DFT results

crystal, symmetry, method, formation energy [eV/atom]
Ca3NiSn3, C2/m, r²SCAN, -0.65